[r2SCANh] Ag16Cu8P7NS32 (space group I-4): magnetic moment per atom = 0.0 μB/atom